Calculated properties

r2SCAN run on TaMoN2(11-20) surface (space group P-3m1, no. 164), 4.3 Å thick film finished: DOS near EF (about ±0.2 eV) = 0.638 states/eV per atom
r2SCAN run on Ag2Cu3 (space group P4/mmm), (100) surface, 9.8 Å film finished: DOS near EF (about ±0.2 eV) = 0.310 states/eV per atom